Simulation summary

We ran r²SCAN on a (11-1)-oriented Ba3Er2Cu2PtO10 surface (C2/m) (terminated by O over BaCu, from the bulk band edges) (remark: 4f levels left out) and found that its ionization potential is 4.15 eV. We ran r²SCAN on an aluminum–nitrogen defect pair (Al_Ge–N_O) in tetragonal GeO2 (remark: Al_Ge–N_O(+3) has rearranged away from the named sites; the host may rearrange around N_O(+4)) and found that its Eb (> 0 is attractive) for Al_Ge[-] + N_O[4+] ⇌ (Al_Ge–N_O)[3+] is 2.73 eV. When a neutral scandium vacancy (V_Sc) in La2ScMgO (P4/mmm) (Sc-rich) is calculated with r²SCAN, the formation enthalpy is 1.52 eV. When F vacancy in Sn3F8 (P21/c) (site 4e at 0.27 0.69 0.46) is calculated with HSE, the ε(+/-) − Ev is 2.05 eV and the Ec − ε(+/-) is 2.45 eV.